Relaxed structures from a DFT study of Ca on Al's site next to Zn on Al's site in Al2O3 (R-3c)

They can include metastable forms and reference structures, such as a clean host or a free molecule. Learned potentials proposed many of the starting structures, and made any amorphous part.

A periodic cell (Al74CaO114Zn, charge -2), relaxed in r2SCAN:
190
Lattice="4.7594 10.9914 -4.332 7.1392 -9.6175 -4.332 -11.8986 -1.3739 -4.332" pbc="T T T"
O -0.733 -1.489 -11.927
O 1.653 0.111 -11.907
O -0.913 1.373 -11.911
Al 0.005 -0.009 -11.069
Al -0.009 -2.763 -10.603
Al -2.368 1.381 -10.585
Al 2.372 1.382 -10.571
O -3.839 -4.117 -9.752
O 0.91 -4.137 -9.756
O -1.656 -2.868 -9.751
O 0.712 -1.296 -9.8
O -1.469 -0.027 -9.775
O 5.519 1.26 -9.793
O -1.664 2.877 -9.769
O 0.908 4.163 -9.833
O -1.682 5.419 -9.795
O -1.651 -5.384 -9.736
O 3.106 -2.87 -9.748
O -4.026 -1.266 -9.75
O 5.49 -1.259 -9.744
O 3.291 0.009 -9.71
O -4.013 1.263 -9.737
O 0.737 1.26 -9.724
O 3.125 2.862 -9.743
O -3.851 4.125 -9.749
Al -4.757 -5.494 -8.916
Al -0.006 -5.504 -8.905
Al -2.393 -1.384 -8.906
Al 2.345 -1.42 -8.899
Al 7.152 -1.363 -8.907
Al -4.76 2.743 -8.902
Al 4.805 2.74 -8.901
Al -2.381 6.877 -8.905
Al -0.037 2.818 -8.837
Al 2.386 4.196 -8.458
Al -4.76 -8.24 -8.426
Al 2.381 -4.162 -8.42
Al -2.379 -4.121 -8.425
Al -4.757 0.001 -8.419
Al -0.047 -0.032 -8.444
Al 4.796 -0.017 -8.427
Al 9.523 0.004 -8.423
Al -2.425 4.144 -8.435
Al -4.764 8.241 -8.412
O -0.767 1.441 -7.655
O 1.336 3.042 -7.696
O -0.837 4.122 -7.66
O -0.926 -9.617 -7.574
O -3.109 -8.359 -7.585
O -0.74 -6.763 -7.576
O -5.496 -6.748 -7.606
O -3.301 -5.483 -7.607
O 1.449 -5.524 -7.582
O -5.487 -4.228 -7.591
O -0.732 -4.242 -7.58
O 4.037 -4.242 -7.582
O 1.659 -2.753 -7.561
O -3.125 -2.645 -7.587
O 6.413 -2.635 -7.579
O -5.675 -1.377 -7.576
O -0.959 -1.412 -7.594
O 3.84 -1.377 -7.576
O 8.612 -1.371 -7.579
O 1.51 -0.4 -7.625
O -3.114 -0.113 -7.579
O 6.449 -0.123 -7.587
O -5.501 1.483 -7.582
O 4.316 1.506 -7.623
O 8.798 1.49 -7.583
O -3.324 2.748 -7.587
O 6.302 2.804 -7.563
O -5.491 4.011 -7.577
O 4.036 4.019 -7.582
O 8.811 4.02 -7.589
O -7.868 5.61 -7.581
O -3.14 5.629 -7.589
O 1.653 5.678 -7.599
O -5.685 6.861 -7.584
O -0.931 6.882 -7.58
O -3.115 8.144 -7.567
Ca 2.324 1.4 -6.969
Al -0.005 5.457 -6.761
Al -7.13 -6.864 -6.743
Al -2.406 -6.866 -6.748
Al 2.376 -6.879 -6.731
Al 0.007 -2.757 -6.744
Al -4.763 -2.745 -6.738
Al 4.758 -2.749 -6.739
Al 9.52 -2.746 -6.733
Al -7.151 1.369 -6.741
Al -2.346 1.393 -6.745
Al 7.145 1.387 -6.742
Al -4.769 5.495 -6.734
Al 4.758 5.494 -6.734
Al -2.376 9.629 -6.734
Al 2.394 -9.615 -6.271
Al -4.775 -5.479 -6.276
Al -0.002 -5.504 -6.259
Al 4.762 -5.503 -6.262
Al -7.147 -1.375 -6.251
Al -2.383 -1.369 -6.263
Al 7.143 -1.373 -6.262
Al -9.522 2.749 -6.257
Al -4.76 2.733 -6.254
Al -2.377 6.868 -6.258
Al 2.368 6.875 -6.257
Al 7.137 6.873 -6.258
Al 2.371 -1.384 -6.232
Al 4.77 2.742 -6.238
Zn 0.024 2.746 -6.076
O 3.12 -8.131 -5.42
O 0.931 -6.869 -5.416
O 5.684 -6.868 -5.411
O -1.651 -5.586 -5.423
O 3.111 -5.604 -5.409
O 7.868 -5.606 -5.413
O -8.796 -4.01 -5.406
O -4.039 -3.999 -5.423
O 0.722 -4.035 -5.401
O 5.492 -4.015 -5.423
O -1.467 -2.751 -5.421
O 3.308 -2.769 -5.41
O -6.218 -2.741 -5.407
O -8.787 -1.491 -5.391
O -4.034 -1.487 -5.421
O 0.716 -1.532 -5.391
O 5.503 -1.496 -5.41
O -6.42 0.106 -5.406
O -1.659 0.099 -5.408
O -3.878 1.348 -5.418
O -8.599 1.374 -5.404
O 5.71 1.369 -5.399
O -6.413 2.63 -5.408
O -1.796 2.62 -5.38
O -4.046 4.232 -5.41
O 5.502 4.244 -5.411
O 0.792 4.387 -5.373
O -1.466 5.504 -5.41
O 3.318 5.518 -5.406
O 0.727 6.816 -5.42
O 5.494 6.765 -5.412
O 3.109 8.357 -5.419
O 0.93 9.63 -5.416
O 3.146 -0.003 -5.314
O 3.195 2.687 -5.305
O 0.919 1.274 -5.245
Al 4.766 -8.243 -4.573
Al -2.389 -4.095 -4.573
Al 2.377 -4.124 -4.571
Al -9.519 -0.002 -4.565
Al -4.769 -0.008 -4.58
Al 4.769 -0.014 -4.56
Al -2.384 4.126 -4.576
Al 2.403 4.13 -4.559
Al 4.755 8.243 -4.576
Al -0.016 -0.03 -4.538
Al 2.406 -6.85 -4.085
Al 0.003 -2.759 -4.09
Al 4.757 -2.753 -4.089
Al -4.764 -2.748 -4.089
Al 2.385 1.341 -4.136
Al -7.142 1.372 -4.087
Al -2.398 1.382 -4.092
Al 0.02 5.512 -4.099
Al 4.765 5.498 -4.088
O 3.834 -4.128 -3.254
O -3.108 -2.828 -3.26
O -5.487 -1.266 -3.259
O -0.916 4.117 -3.258
O 1.653 -5.376 -3.246
O -0.917 -4.115 -3.245
O 1.655 -2.863 -3.241
O -0.732 -1.277 -3.239
O 4.055 -1.294 -3.202
O -3.306 0 -3.248
O 1.459 -0.025 -3.183
O 4.035 1.245 -3.222
O -5.491 1.261 -3.25
O -0.764 1.25 -3.207
O -3.127 2.861 -3.222
O 1.66 2.867 -3.231
O 3.851 4.153 -3.209
O 1.66 5.404 -3.218
Al -2.377 -1.367 -2.405
Al 2.387 -1.379 -2.394
Al 0.007 2.739 -2.422
Al 0.013 0.001 -1.913
O 0.919 -1.38 -1.062
O -1.645 -0.113 -1.075
O 0.73 1.487 -1.069
